According to transition-state theory on CCSD(T)//PBE0-D3(BJ), the gas-phase reaction GeH3(NiPr2) → GeH4 + iPrN=CMe2 (remark: not checked against measurements) has a decadic logarithm of k∞ in s⁻¹ at a temperature of 200 °C of -20.7, a decadic logarithm of k∞ in s⁻¹ at a temperature of 300 °C of -14.8 and a decadic logarithm of k∞ in s⁻¹ at a temperature of 400 °C of -10.6.
According to r2SCAN on HSE06 geometries, a complex of a P substitutional on Si and an O substitutional on C in 4H-SiC (4H polytype, charge +2, spin 1/2, on the hexagonal site of C and the quasi-cubic site of Si, about Cs symmetry, nucleus: Si with 4 C at 1.86 to 1.91 Å, 2.9 Å from the atom with the most spin, mean of 2 alike) has an integrated spin magnetization in the atom's Voronoi volume of 0.028 electrons.
At the ωB97M-V without VV10//ωB97X-D3(BJ) level, gaseous WF2Cl (name: chlorodifluorotungsten) shows an electric dipole moment of 0.08 D.
According to rev-vdW-DF2, TiF4 on the Al-terminated (110) surface of Al3Ti has a minimum Ti-Ti bond length between adsorbate and surface of 2.65 Å, a smallest bond length between Ti of the adsorbate and Al of the surface of 2.87 Å, a smallest bond length between F of the adsorbate and Al of the surface of 1.87 Å and a Ti–F bond length in the adsorbate of 2.00 Å.
At the LC-ωPBE-D3(BJ)/SMD//B3LYP-D4 with no outer waters level, the aqueous-phase ligand exchange between [NbO(OH)3(H2O)2] and HF yielding [NbOF(OH)2(H2O)2] + H2O (remark: not checked against measurements, and ωB97M-V/SMD's mean absolute error on binding constants is 8.1 log units) shows a log K at 25 °C of 10.3.
At the DD-PBE0 + transition-state theory with r2SCAN prefactors level, H interstitial in amorphous In-Ga-Zn-O (In:Ga:Zn = 1:3:2) (structure 1, 168 atoms per cell) (remark: a learned potential made the glass; the activation energy is too high, to judge by measurements) shows a log10 of the defect diffusion coefficient in cm²/s for charge state +1 at 100 °C of -19.8, a log10 of the defect diffusion coefficient in cm²/s for charge state +1 at 200 °C of -15.9, a log10 of the defect diffusion coefficient in cm²/s for charge state +1 at 300 °C of -13.3 and a log10 of the defect diffusion coefficient in cm²/s for charge state +1 at 400 °C of -11.5.
At the DFT (r2SCAN) level, an O atom (bonded to 2 Ga and 1 Zn; 3.49 Å from the defect) at interstitial H (charge -1; as a hydroxyl; nearest metals Ga at 2.4 Å, Zn at 2.6 Å, In at 2.8 Å, In at 2.9 Å and Ga at 3.2 Å) in amorphous In-Ga-Zn oxide (In:Ga:Zn = 1:4:1) (remark: not checked against measurements; a learned potential made the glass; metals trap two of the electrons, and in HSE06 such forms are almost never as stable as charge +1; without the cell's charged background, about 0.2 eV higher per unit of positive charge; with the core hole its sign may differ) shows an O 1s binding energy shift without final-state effects, relative to the O average in the defect-free film of 0.53 eV and an initial-state ΔBE(O 1s) vs. the same atom without the defect of -0.22 eV.
According to PBEsol (partly with r2SCAN force constants) + T-matrix and Boltzmann transport, Sn on B's site in zinc-blende BP (space group F-43m) (charge +1, no free-carrier scattering) (remark: the same calculation in r2SCAN missed its lab check on dopants that give free carriers; from a small supercell, whose images affect the defect strongly) has a κ_L at room temperature with 1 × 10¹⁷ defects/cm³ of 488 W/(m·K), a κ_ph (T = 300 K, n_def = 1 × 10¹⁸ cm⁻³) of 448 W/(m·K), a phononic thermal conductivity at room temperature with 1 × 10¹⁹ defects per cubic centimetre of 328 W/(m·K), a κ_latt(300 K) at a defect concentration of 1×10²⁰ cm⁻³ of 141 W/(m·K) and a lattice part of the thermal conductivity at room temperature with 1 × 10²¹ defects per cm³ of 40.0 W/(m·K).
According to r2SCAN+rVV10//rev-vdW-DF2, the reaction Al(CH3CH(CH2)CH3)(acac)* → Al(CH3CH(CH2)CH3)* + acac* on Al-terminated θ-CuAl2(001) (acac: acetylacetonate) (remark: this method puts whole depositions too far uphill; the surface itself rearranges) has a reaction energy at infinite separation of the adsorbed species of 0.53 eV.
According to PBEsol + dilute-defect thermodynamics, TiSi2 (space group Fddd) (0.2 at.% excess Si, with a the shortest axis and c the longest) (remark: the same calculation in r2SCAN missed its lab check on diffusion in compounds) has an effective activation energy for Si vacancy-mediated diffusion along the a axis at 300 °C (formation + migration) of 4.16 eV, an effective activation energy for Ti vacancy-mediated diffusion along the a axis at 300 °C (formation + migration) of 4.48 eV, a Q_eff (E_f + E_m) for diffusion via Si interstitials, ∥ a, 300 °C of 1.59 eV and a Q_eff (E_f + E_m) for diffusion via Ti interstitials, ∥ a, 300 °C of 6.91 eV.
According to rev-vdW-DF2, the reaction Ta(NH3)F4* → TaF4* + NH3* on N-terminated ε-TaN(10-11) (remark: the barrier may be too low, as DFT didn't follow the whole path) has a Ta-N bond length in the transition state (breaking bond) of 2.74 Å, an absolute value of the transition-state imaginary frequency, frozen slab of 59 cm⁻¹, a net Bader charge of the adsorbate at the transition state of -0.47 e and a zero-point energy contribution to the forward activation barrier of -0.02 eV.
According to PBEsol on r2SCAN+rVV10 geometries, an antipolar Pbca ZrO2 (100) slab in vacuum (6 cation layers) (4 adsorbed H2O per face per 27 Å² surface unit cell, indices based on a 10.1 × 5.3 × 5.1 Å unit cell) (remark: the same calculation in r2SCAN+rVV10 missed its lab check) has a specific surface energy (mean of both faces, relative to the crystal and free H2O at 0 K) of -1.04 J/m2 and an average adsorption energy E_ads per H2O molecule, referenced to the clean slab (negative if favourable) of -1.157 eV.
At the ωB97M-V//ωB97X-D3(BJ) level, the gas-phase dissociation SbO2 → SbO + O (remark: not checked against measurements) shows a ΔE_diss(0 K) of 3.02 eV.
According to r2SCAN+rVV10, P_1 on monolayer MoS2 (remark: not checked against measurements) has an adsorption energy referenced to the isolated gas-phase atom (negative if bound) of -0.777 eV.
At the DFT (LDA) level, polar orthorhombic (Pca21) ZrO2 with Ge on 6.25% of the cation sites (stress-free, one quasi-random Zr30Ge2O64 cell, uniform polarization reversal through the tetragonal structure) (remark: the same calculation in r2SCAN+rVV10 missed its lab check; real films switch at far lower fields) shows an intrinsic coercive field for forward switching, from the steepest slope of the energy path of 12.8 MV/cm and a theoretical intrinsic coercivity from the steepest slope of the polarization-reversal path, backward of 11.1 MV/cm.
According to RPBE//rev-vdW-DF2, Ir(CO) adsorbed on Ir(111) (remark: the same calculation in rev-vdW-DF2 missed its lab check) has an E_f (vs. Ir(s), CH4(g), H2O(g), H2(g)) of 2.38 eV.
According to DFT (r2SCAN), polar orthorhombic (Pca21) Hf0.5Zr0.5O2 with Ti on 6.25% of the cation sites ((111) film at +1% biaxial strain, one quasi-random Hf15Zr15Ti2O64 cell, single domain, axis 1 the long one and 3 along the polarization as counted from fluorite) (remark: not checked against measurements) has a stiffness coefficient C44 of 84 GPa, a stiffness coefficient C55 of 64 GPa and a stiffness coefficient C66 of 111 GPa.
According to ωB97M-V//PBE0-D3(BJ), the gas-phase reaction Ag(dmae) → Ag + dmae (dmae: 2-dimethylaminoethoxo) (remark: not checked against measurements) has a bond dissociation energy at 298 K (as an enthalpy) of 223.5 kJ mol⁻¹, a free energy change ΔG for the reaction at 298 K, 1 bar of 183 kJ mol⁻¹, a free energy change ΔG for the reaction at 500 K, 1 bar of 155 kJ mol⁻¹ and a free energy change ΔG for the reaction at 700 K, 1 bar of 126 kJ mol⁻¹.
According to r2SCAN+rVV10, wurtzite AlN with Si on 6.25% of the cation sites and compensating vacancies on 2.08% of the cation sites ((0001) film at -2% biaxial strain, one quasi-random Al44Si3N48 cell) (remark: not checked against measurements) has a √(C_33^D/ρ) of 11.55 km/s.
According to DFT-PBEsol, the N–vacancy pair moving on the As sublattice in CuAu-type In0.5Ga0.5As (an ordered alloy, path: the lowest for long-range travel along one line, charge +1) (remark: not checked against measurements) has an activation energy for migration of 2.24 eV.
At the transition-state theory on rev-vdW-DF2//r2SCAN+rVV10 level, the reaction O-H* + MoCl5 → O-MoCl4* + HCl at a full inhibitor layer of 3-hexyne (bound by hexyne + H* → C6H11*; 2.5 per nm²), less one molecule per cell, on amorphous HfO2 with 6.7 OH/nm² (1.19 nm² periodic slab, gas held at 10 Pa) (remark: not checked against measurements; from a constrained structure, not a true saddle; one patch of a glass that a learned potential made; the true top may be higher; with estimated vibrations) shows a log10 γ (γ = reaction probability per collision) at 400 °C of 0.0.
At the ωB97M-V//ωB97X-D3(BJ) level, the gas-phase dissociation Zr(vinyl)4 → Zr(vinyl)3 + C2H3 (remark: not checked against measurements) shows a ΔE_diss(0 K) of 3.24 eV.
At the rev-vdW-DF2 level, atomic N on the Si-terminated tetragonal WSi2(112) surface (1.2 N atoms per nm², energetically preferred site) (remark: this method missed its lab check on pure metals) shows a N adsorbate formation energy relative to NH3(g) less 3/2 H2(g) (negative means exothermic) of -0.13 eV.
At the r2SCAN-D4//ωB97X-D3(BJ) level, the gas-phase dissociative electron attachment e⁻ + Et2S2 → CH3CH2S⁻ + CH3CH2S (parent molecule: diethyl disulfide) (remark: not checked against measurements) shows a thermodynamic energy threshold E_thr at 0 K of 0.89 eV.